{"formula": "B1 lead monotelluride", "case": "under 2 GPa pressure", "xc": "HSE06@PBE", "theoretical smallest direct gap [eV]": 0.883, "observed": "PbTe (rocksalt, Fm-3m) at ambient pressure: smallest direct gap = 0.32 eV (300 K, direct)"}
{"formula": "AlB2-type niobium diboride", "xc": "PET-MAD-S 1.6 (machine-learned potential)", "volume [Å³ per atom]": 9}
{"formula": "WFe", "sg": "Cmmm", "xc": "WC", "magnetic moment [μB per atom]": 0.0}
{"formula": "NiAu2PtSi4", "sg": "Pm", "xc": "LDA", "density of states within about 0.2 eV of the Fermi level [states/eV per atom]": 0.288}
{"formula": "Co3Ni", "sg": "P2/m", "case": "+0.5% uniaxial strain along [001]", "xc": "GGA-PBEsol", "density of states within about 0.2 eV of the Fermi level [states/eV per atom]": 0.851, "spin polarisation near the Fermi level [%]": -64.15, "largest spin moment on one atom [μB]": 1.650, "energy relative to the unstrained cell [meV/atom]": 0.314, "uniaxial stress, positive in tension [GPa]": 1.980}
{"formula": "W2TiN3", "sg": "I4/mmm", "case": "lattice fixed to that of ZrW2N3", "xc": "r²SCAN+SOC", "density of states within about 0.2 eV of the Fermi level [states/eV per atom]": 0.541}
{"formula": "VRuCN", "sg": "P63mc", "xc": "GGA-PBEsol", "volume [Å³ per atom]": 9}
{"formula": "C15 TaV2", "sg": "Fd-3m", "case": "-1.5% biaxial strain in the (001) plane", "xc": "GGA-PBEsol", "density of states within about 0.2 eV of the Fermi level [states/eV per atom]": 1.227, "energy relative to the unstrained cell [meV/atom]": 4.646, "mean in-plane stress, positive in tension [GPa]": -3.757}
{"formula": "ZrPI", "case": "isolated sheet", "xc": "GGA-PBEsol", "lowest optical phonon at the zone centre (negative if imaginary) [cm⁻¹]": 88.85}
{"formula": "PbSnSTe", "sg": "R3m", "xc": "rev-vdW-DF2", "formation energy [eV per atom]": -0.5}
{"formula": "Fe2CuSr3O6", "sg": "P4/mmm", "xc": "r²SCAN", "density of states within about 0.4 eV of the Fermi level [states/eV per atom]": 0.222, "spin polarisation near the Fermi level [%]": -43.00, "largest spin moment on one atom [μB]": 2.969}
{"formula": "NiPtGeSi", "sg": "Pm", "xc": "GGA-PBEsol", "density of states within about 0.2 eV of the Fermi level [states/eV per atom]": 0.260}
{"formula": "tetragonal zirconium oxide sulfide", "case": "(001) in-plane biaxial strain of +2%", "xc": "GGA-PBE", "remark": "doubtful", "mean electronic relative permittivity": 10.31, "long-wavelength refractive index (mean over directions)": 3.212}
{"formula": "GeBi2Te4", "case": "isolated sheet", "xc": "HSE", "theoretical band gap [eV]": 1.4}
{"formula": "SnGeS2", "sg": "Cm", "case": "+1.5% biaxial strain in the (001) plane, other dimensions held", "xc": "LDA", "energy relative to the unstrained cell [meV/atom]": 2.870, "mean in-plane stress, positive in tension [GPa]": 1.599}
{"formula": "VTi3O8", "sg": "Cm", "xc": "GGA-PBE", "volume [Å³ per atom]": 12}